According to rev-vdW-DF2, cyclo[C(CHC)CH(O)CHCCHCH]* + O* → cyclo[C(CHC)CH(O)CHCCCH]* + OH* on Ru(10-11) (remark: not checked against measurements) has a reaction energy with each species adsorbed separately of 0.60 eV.

According to r2SCAN+rVV10//rev-vdW-DF2, MoOF4* dissociation to MoOF3* + F* at the (111) surface of molybdenum (remark: this method puts whole depositions too far uphill) has a reaction energy with each species adsorbed separately of -1.11 eV.